Calculated properties

| Formula | Space group | System | Method | Remark | Theoretical band gap [eV] |
|---|---|---|---|---|---|
| tetragonal Hf₂RuSi₂ | P4/mbm | - | HSE06 | - | 0.00 |
| cubic BaSnS₃ | Pm-3m | - | r²SCAN | - | 0.00 |
| BaSn2Te3 | Pmc21 | - | HSE06 | - | 0.92 |
| tetragonal FrCdP(100) surface | P4/nmm | 20.2 Å film | PBEsol | - | 0.25 |
| Ca₂Au₂Zn | - | (100)-oriented slab, about 11 Å thick (on the ordered crystal's own axes), with Ba for the outermost Ca | r²SCAN | - | 0.00 |
| CaCr2O6 | C2/m | - | PBEsol | doubtful: the gap is so narrow that the bands may be crossed or inverted | 0.11 |
| Ni3Cu2Ga | Cmmm | - | HSE06 | - | 0.00 |
| orthorhombic Bi₂OSF₂ | Pmc2₁ | - | HISS+SOC | - | 3.08 |
| triclinic In₅AlAs₂P₄ | P1 | - | HSE06 | - | 1.51 |
| trigonal Mn₂Fe₃Al₄(10-10) surface | P-3m1 | 7.1 Å film | HSE06 | - | 0.00 |
| tetragonal GeSc₂Te₄(100) surface | I-4m2 | 8.7 Å film | r²SCAN | - | 0.72 |
| orthorhombic Pd₂B(010) surface | Pnnm | 12.7 Å film | optB88-vdW | - | 0.00 |
| NaAg2PS4 | I-42m | - | LDA | - | 1.45 |
| orthorhombic RuCrP₂(110) surface | Pmc2₁ | 8.1 Å film | r²SCAN | - | 0.00 |
| monoclinic Fe₇Ga₃ | C2/m | - | r2SCAN+rVV10 | - | 0.00 |
| monoclinic Fe₃Co₂Pt₄(001) surface | C2/m | 15.0 Å film | BLYP | - | 0.00 |
| Y4Ru3Ni | I4/mmm | (100) surface, 4.7 Å film | HSE06 | - | 0.00 |
| ZrNb2C3 | Immm | - | PBEsol+DMFT | - | 0.00 |
| monoclinic magnesium sesquicarbide(100) surface | C2/m | 14.0 Å film | HSE06 | - | 1.54 |
| triclinic ordered Li₃Ta₀.₅Nb₀.₅O₄ | P-1 | - | BLYP | - | 2.42 |
| orthorhombic BaZn₂Sb₂(010) surface | Pnma | 6.7 Å film | r²SCAN | - | 0.89 |
| tetragonal Ti₂Ni₂Al(100) surface | P4/mbm | 6.7 Å film | r²SCAN | - | 0.00 |
| monoclinic InGa₅TeSe₅ | Cm | isolated sheet, 1 layer | PBEsol+D3 | - | 1.62 |
| orthorhombic CaPbSn₂S₄ | Imma | - | HSE06 | - | 0.47 |
| Ga4BP4Sb | R3m | - | HSE06 | - | 0.00 |
| monoclinic FeTa₂S₆ | Cm | - | DD-RSH-CAM | - | 2.03 |
| rhombohedral ordered Hf₀.₂₅Zr₀.₂₅Ti₀.₅N(11-20) surface | R-3m | 4.7 Å film | PBEsol | - | 0.00 |
| orthorhombic BaCa₂Sn(001) surface | Cmcm | 9.0 Å film | HSE03+SOC | - | 0.00 |
| Ti3TaW4 | Cmm2 | (100) surface, 4.7 Å film | HISS | - | 0.00 |
| Y4SnSbSeS | P2/m | - | PBEsol | - | 0.00 |
| orthorhombic In₂HfO₅(001) surface | Cmcm | 10.7 Å film | r²SCAN | - | 2.61 |
| monoclinic InRhF₆ | C2/m | isolated sheet, 2 layers | HSE06+D3 | - | 3.99 |